[r²SCAN] Co13Ni2 [No. 2]: field gradient Vzz (Ni) = 0.46 ×10²¹ V/m², field gradient's asymmetry (Ni) = 0.65, quadrupole coupling size (Ni) = 1.82 MHz, highest NQR line (Ni) = 0.973 MHz